Computed values

TaRhPtPd (I-4m2) by SevenNet-0 (machine-learned potential) → formation energy -0.64 eV per atom
La2Au3Si (Pmm2) by DFT-PBEsol → formation energy -0.81 eV per atom
Sn3SSeTe (P3m1) by DFT-PBEsol → formation energy -0.39 eV per atom
ZnLiNaS2 (No. 156) by RPA@r2SCAN → formation energy -1.36 eV per atom
HgInF3 (No. 221) by DFT-HSE06 → formation energy -1.50 eV per atom
Pt2Sn2S7Te (No. 8) by DFT-HSE06 → formation energy -0.44 eV per atom
ZnHg3CdS5 (No. 160) by DFT-HSE06 → formation energy -0.48 eV per atom
Cr7Ta (No. 139) by DFT-HSE06 (remark: doubtful: a missing or small moment may come from starting with too little spin, or none) → formation energy 0.96 eV per atom
ZrNi5As (P4/mmm) by r2SCAN+rVV10 → formation energy -0.33 eV per atom
yttrium sesquiselenide (No. 70) by rVV10 (remark: doubtful: it includes the strain energy of another functional's geometry) → formation energy -1.89 eV per atom
ordered BaAs1.25P1.75 (No. 1) by DFT-r2SCAN → formation energy -0.79 eV per atom
SnNiPd2 (No. 225) by DFT-r2SCAN → formation energy -0.30 eV per atom